Calculated properties

## w-ZnO:Ca with Ca at 25% of cation sites, (0001)-oriented film at +2% biaxial strain, single Zn36Ca12O48 special quasirandom structure, monodomain
DFT (PBEsol) results
remark: not checked against measurements
piezoelectric constant e33: 1.94 C/m²
piezoelectric constant e31: -0.49 C/m²
piezoelectric constant e15: -0.33 C/m²
piezoelectric constant e31,f of a clamped film: -1.95 C/m²

## Hf0.5Zr0.5O2:(La,P) in the polar Pca2₁ phase, on 3.12% and 3.12% of cation sites respectively, mechanically free, single Hf15Zr15LaPO64 SQS, monodomain, long axis as 1, polarization as 3, sign of P taken from the fluorite reference
DFT-LDA results
remark: not checked against measurements
piezoelectric constant e33: -1.44 C/m²
piezoelectric constant e31: -1.22 C/m²
piezoelectric constant e32: -1.31 C/m²
piezoelectric constant e15: -0.06 C/m²
piezoelectric constant e24: 0.77 C/m²

## w-Zn0.67Mg0.33O:Be with Be at 4.17% of cation sites, stress-free, Zn30Mg16Be2O48 SQS supercell, one configuration, monodomain
DFT-LDA results
remark: not checked against measurements
piezoelectric constant e33: 1.44 C/m²
piezoelectric constant e31: -0.67 C/m²
piezoelectric constant e15: -0.49 C/m²
piezoelectric constant e31,f of a clamped film: -1.45 C/m²

## HfO2:Tm (Pca2₁, 6.25% cation-site substitution, 1.56% of O sites vacant for charge balance), mechanically free, single Hf30Tm2O63 SQS, monodomain, long axis as 1, polarization as 3, sign of P taken from the fluorite reference
HSE06 hybrid DFT results
remark: not checked against measurements
piezoelectric constant e33: -1.18 C/m²
piezoelectric constant e31: -1.60 C/m²
piezoelectric constant e32: -1.32 C/m²
piezoelectric constant e15: -0.26 C/m²
piezoelectric constant e24: 0.51 C/m²

## w-ZnS:Cd with Cd at 50% of cation sites, stress-free, Zn24Cd24S48 SQS supercell, one configuration, monodomain
r2SCAN meta-GGA results
remark: not checked against measurements
piezoelectric constant e33: 0.33 C/m²
piezoelectric constant e31: -0.20 C/m²
piezoelectric constant e15: -0.16 C/m²
piezoelectric constant e31,f of a clamped film: -0.33 C/m²

## Sn-doped polar orthorhombic ZrO2 (Pca2₁) with Sn on 6.25% of cation sites, (001) film, 0% biaxial strain, Zr30Sn2O64 SQS cell, single domain, axis 1 = long axis, axis 3 ∥ P (fluorite reference)
r2SCAN meta-GGA results
remark: not checked against measurements
piezoelectric constant e33: -2.01 C/m²
piezoelectric constant e31: -2.94 C/m²
piezoelectric constant e32: -2.28 C/m²
piezoelectric constant e15: -0.43 C/m²
piezoelectric constant e24: 0.60 C/m²

## wurtzite ZnO with Na on 16.7% of the cation sites and Y on 16.7% of the cation sites, stress-free, one quasi-random Zn32Na8Y8O48 cell, single domain
DFT (PBEsol) results
remark: not checked against measurements; functionals disagree widely
piezoelectric constant e33: 2.08 C/m²

## Hf0.5Zr0.5O2:(Ba,Ta) in the polar Pca2₁ phase, on 3.12% and 6.25% of cation sites respectively, mechanically free, single Zr15Hf14Ta2BaO64 SQS, monodomain, long axis as 1, polarization as 3, sign of P taken from the fluorite reference
DFT-LDA results
remark: not checked against measurements
piezoelectric constant e33: -1.70 C/m²
piezoelectric constant e31: -1.44 C/m²
piezoelectric constant e32: -1.58 C/m²
piezoelectric constant e15: -0.14 C/m²
piezoelectric constant e24: 0.83 C/m²

## polar orthorhombic (Pca21) Hf0.5Zr0.5O2 with N on 3.12% of the anion sites and compensating vacancies on 1.56% of the O sites, (001) film at -2% biaxial strain, one quasi-random Hf16Zr16O61N2 cell, single domain, axis 1 the long one and 3 along the polarization as counted from fluorite
r2SCAN meta-GGA results
remark: not checked against measurements; functionals disagree widely
piezoelectric constant e33: -0.39 C/m²

## wurtzite ZnO co-doped with Na (16.7% of cation sites) and B (16.7% of cation sites), stress-free, Zn32Na8B8O48 SQS supercell, one configuration, monodomain
DFT-LDA results
remark: not checked against measurements
piezoelectric constant e33: 1.25 C/m²
piezoelectric constant e31: -0.27 C/m²
piezoelectric constant e15: -0.35 C/m²
piezoelectric constant e31,f of a clamped film: -0.86 C/m²

## Hf0.75Zr0.25O2:Gd (Pca2₁, 12.5% cation-site substitution, 3.12% of O sites vacant for charge balance), mechanically free, single Hf21Zr7Gd4O62 SQS, monodomain, long axis as 1, polarization as 3, sign of P taken from the fluorite reference
HSE06 hybrid DFT results
remark: not checked against measurements
piezoelectric constant e33: -0.67 C/m²
piezoelectric constant e31: -0.59 C/m²
piezoelectric constant e32: -1.02 C/m²
piezoelectric constant e15: 0.08 C/m²
piezoelectric constant e24: 0.60 C/m²

## Hf0.5Zr0.5O2:(Al,V) in the polar Pca2₁ phase, on 9.38% and 9.38% of cation sites respectively, mechanically free, single Hf13Zr13Al3V3O64 SQS, monodomain, long axis as 1, polarization as 3, sign of P taken from the fluorite reference
DFT (PBEsol) results
remark: not checked against measurements; functionals disagree widely
piezoelectric constant e33: -0.40 C/m²

## wurtzite GaN co-doped with Li (4.17% of cation sites) and Ta (4.17% of cation sites), stress-free, Ga44Li2Ta2N48 SQS supercell, one configuration, monodomain
r2SCAN meta-GGA results
remark: not checked against measurements
piezoelectric constant e33: 0.80 C/m²
piezoelectric constant e31: -0.38 C/m²
piezoelectric constant e15: -0.25 C/m²
piezoelectric constant e31,f of a clamped film: -0.59 C/m²

## polar orthorhombic (Pca21) HfO2 with Sr on 6.25% of the cation sites and Ta on 12.5% of the cation sites, stress-free, one quasi-random Hf26Ta4Sr2O64 cell, single domain, axis 1 the long one and 3 along the polarization as counted from fluorite
r2SCAN meta-GGA results
remark: not checked against measurements
piezoelectric constant e33: -1.20 C/m²
piezoelectric constant e31: -2.58 C/m²
piezoelectric constant e32: -1.73 C/m²
piezoelectric constant e15: -0.29 C/m²
piezoelectric constant e24: 0.77 C/m²

## wurtzite ZnO with Sc on 12.5% of the cation sites and compensating vacancies on 6.25% of the cation sites, stress-free, one quasi-random Zn39Sc6O48 cell, single domain
DFT-LDA results
remark: not checked against measurements
piezoelectric constant e33: 1.59 C/m²
piezoelectric constant e31: -0.47 C/m²
piezoelectric constant e15: -0.37 C/m²
piezoelectric constant e31,f of a clamped film: -1.46 C/m²

## wurtzite ZnO doped with Ge (2.08% of cation sites), charge-compensated by cation vacancies (2.08% of cation sites), stress-free, Zn46GeO48 SQS supercell, one configuration, monodomain
r²SCAN+rVV10 results
remark: not checked against measurements
piezoelectric constant e33: 1.31 C/m²
piezoelectric constant e31: -0.67 C/m²
piezoelectric constant e15: -0.52 C/m²
piezoelectric constant e31,f of a clamped film: -1.36 C/m²

## Pca2₁ HfO2 with 12.5% Gd on cation sites and 6.25% F on anion sites, mechanically free, single Hf28Gd4O60F4 SQS, monodomain, long axis as 1, polarization as 3, sign of P taken from the fluorite reference
r2SCAN meta-GGA results
remark: not checked against measurements
piezoelectric constant e33: -1.09 C/m²
piezoelectric constant e31: -1.31 C/m²
piezoelectric constant e32: -1.15 C/m²
piezoelectric constant e15: -0.19 C/m²
piezoelectric constant e24: 0.63 C/m²

## Hf0.75Zr0.25O2:Al (Pca2₁, 6.25% cation-site substitution, 1.56% of O sites vacant for charge balance), mechanically free, single Hf23Zr7Al2O63 SQS, monodomain, long axis as 1, polarization as 3, sign of P taken from the fluorite reference
DFT (PBEsol) results
remark: not checked against measurements
piezoelectric constant e33: -1.45 C/m²
piezoelectric constant e31: -1.90 C/m²
piezoelectric constant e32: -1.64 C/m²
piezoelectric constant e15: -0.41 C/m²
piezoelectric constant e24: 0.87 C/m²

## HfO2:(Y,W) in the polar Pca2₁ phase, on 6.25% and 3.12% of cation sites respectively, mechanically free, single Hf29Y2WO64 SQS, monodomain, long axis as 1, polarization as 3, sign of P taken from the fluorite reference
r²SCAN+rVV10 results
remark: not checked against measurements
piezoelectric constant e33: -1.45 C/m²
piezoelectric constant e31: -1.73 C/m²
piezoelectric constant e32: -1.50 C/m²
piezoelectric constant e15: -0.23 C/m²
piezoelectric constant e24: 0.65 C/m²